First-principles data

According to vdW-DF2, a two-dimensional (2D) nanosheet of hexagonal ordered InTe0.5Se0.5 [P6_3mc, #186] (2L) (remark: doubtful: the gap is so narrow that the bands may be inverted) has a hole mass (harmonic mean over directions) of 1.446 m_e. At the DFT-LDA level, monoclinic ordered WSe1.5Te0.5 [P2/m, #10] shows a hole mass (harmonic mean over directions) of 1.031 m_e. At the MGGAC level, rhombohedral Li2TeI6 [R-3, #148] shows a hole mass (harmonic mean over directions) of 1.634 m_e. At the DFT (PBEsol) level, monoclinic Li8Te3SeO16 [P2, #3] (remark: doubtful) shows a hole mass (harmonic mean over directions) of 3.954 m_e. According to DFT (PBEsol), monoclinic CsLiCd3O4 [Cm, #8] has a hole mass (harmonic mean over directions) of 0.791 m_e, a shear modulus (Hill average) of 26.60 GPa, a Young's modulus (Hill average) of 71.27 GPa, a Poisson's ratio (Hill average) of 0.340 and a longitudinal speed of sound in a polycrystal of 4.154 km/s. At the r²SCAN+rVV10 level, a sheet of KPb2C2O6F [P63/mmc] (2 layers) shows a hole mass (harmonic mean over directions) of 1.916 m_e. According to r²SCAN+D3(BJ), a two-dimensional (2D) nanosheet of monoclinic ordered In0.25Ga0.75Te0.25Se0.75 [Cm, #8] (2L) has a hole mass (harmonic mean over directions) of 0.255 m_e. According to DFT (r2SCAN), CsRbY2Se4 [P-6m2] has a hole mass (harmonic mean over directions) of 0.644 m_e. At the r²SCAN+rVV10 level, rhombohedral hafnium disulphide [R-3m, #166] shows a hole mass (harmonic mean over directions) of 0.764 m_e. At the mTASK level, rhombohedral RbTlI2 [R-3m, #166] (remark: doubtful) shows a hole mass (harmonic mean over directions) of 1.780 m_e. According to DFT (PBEsol), CsLaTe2 [R-3m] has a hole mass (harmonic mean over directions) of 0.473 m_e, a shear modulus (Hill average) of 14.36 GPa, a Young's modulus (Hill average) of 36.53 GPa, an elastic constant C11 of 45.80 GPa and an elastic constant C12 of 14.09 GPa. At the r²SCAN+D3(BJ) level, a two-dimensional (2D) nanosheet of monoclinic Bi2Sb4SeTe8 [Cm, #8] (1L) shows a hole mass (harmonic mean over directions) of 0.582 m_e. At the MGGAC level, monoclinic Rb2AuCuTe2 [C2/m, #12] shows a hole mass (harmonic mean over directions) of 0.503 m_e. According to DFT-LDA, triclinic K3ScH5F [P1, #1] (remark: doubtful) has a hole mass (harmonic mean over directions) of 1.906 m_e. According to r²SCAN+D3(BJ), a sheet of γ-InSe [R3m] (1 layer) has a hole mass (harmonic mean over directions) of 4.078 m_e. At the DFT (PBEsol) level, rhombohedral ordered In0.5Ga0.5F3 [R-3, #148] (remark: doubtful) shows a hole mass (harmonic mean over directions) of 3.413 m_e. At the MGGAC level, orthorhombic Ba6Au3SbAs2 [Immm, #71] (remark: doubtful) shows a hole mass (harmonic mean over directions) of 0.532 m_e. According to DFT-LDA, rhombohedral ordered ZrSe0.25S1.75 [R3m, #160] (remark: doubtful: the gap is so narrow that the bands may be inverted) has a hole mass (harmonic mean over directions) of 0.450 m_e. According to OFR2, monoclinic ordered AlAs0.4Sb0.6 [Cm, #8] has a hole mass (harmonic mean over directions) of 0.223 m_e. At the DFT (r2SCAN) level, a two-dimensional (2D) nanosheet of monoclinic tin monoselenide [P2_1/m, #11] (1L) (remark: doubtful: the cells may differ in a second way, such as a distortion that only some of them made, so their differences needn't come from the stated change) shows a hole mass (harmonic mean over directions) of 0.108 m_e. At the DFT (r2SCAN) level, triclinic SnGe3RuP4 [P1, #1] shows a hole mass (harmonic mean over directions) of 1.120 m_e and an energy of mixing from Ge4RuP4 and Sn4RuP4 in the P1 structure of 34.97 meV/atom. At the rVV10 level, orthorhombic ordered GaSe0.75S0.25 [Pmc2_1, #26] shows a hole mass (harmonic mean over directions) of 0.185 m_e, a shear modulus (Hill average) of 17.58 GPa, a Young's modulus (Hill average) of 44.58 GPa and a Poisson's ratio (Hill average) of 0.268. At the DFT (r2SCAN) level, rhombohedral Ba2BiI [R-3m, #166] shows a hole mass (harmonic mean over directions) of 0.624 m_e. At the DFT (r2SCAN) level, triclinic AgAu3Hg4Se3S [P1, #1] (remark: doubtful: it relaxed to a cell whose proportions differ from the given one's by over 8%) shows a hole mass (harmonic mean over directions) of 0.392 m_e and an energy of mixing from AgAu3Hg4S4 and AgAu3Hg4Se4 in the P-1 structure of 2.335 meV/atom. At the r²SCAN+SOC level, ZnSiSbAs [I212121] shows a hole mass (harmonic mean over directions) of 0.136 m_e. At the DFT (r2SCAN) level, Cd5PbS6 [C2/m] shows a hole mass (harmonic mean over directions) of 0.570 m_e, a shear modulus (Hill average) of 33.96 GPa, a Young's modulus (Hill average) of 88.60 GPa, an energy of mixing from PbS and CdS in the Fm-3m structure of 5.245 meV/atom, a Poisson's ratio (Hill average) of 0.305 and a longitudinal speed of sound in a polycrystal of 4.394 km/s. At the LAK level, Pb4Cd2Se5Te [P-3m1] shows a hole mass (harmonic mean over directions) of 0.253 m_e. According to DFT (r2SCAN), Pb3SnS3Se [R3m] (remark: doubtful) has a hole mass (harmonic mean over directions) of 0.113 m_e. At the TASK level, a two-dimensional (2D) nanosheet of orthorhombic TaO2I [Cmcm, #63] (1L) shows a hole mass (harmonic mean over directions) of 0.661 m_e. At the HISS level, orthorhombic ScSeCl [Pmmn, #59] (remark: doubtful) shows a hole mass (harmonic mean over directions) of 0.557 m_e. At the DFT (PBEsol) level, Hf2Pt2GaBi [I-42d] shows a hole mass (harmonic mean over directions) of 0.368 m_e, a shear modulus (Hill average) of 58.56 GPa, a Young's modulus (Hill average) of 154.5 GPa, an elastic constant C11 of 204.6 GPa and an elastic constant C12 of 112.8 GPa. At the DFT (r2SCAN) level, monoclinic Mg3SSe2 [Cc, #9] (remark: doubtful) shows a hole mass (harmonic mean over directions) of 0.651 m_e.